Computed values

Crystal, Space group, System, Functional, E_strained − E_unstrained [meV atom⁻¹], Tension-positive uniaxial stress [GPa]
Ni₃Co₂Si₁₀, #71, +3% [100] uniaxial strain, DFT (PBEsol), 7.424, 6.441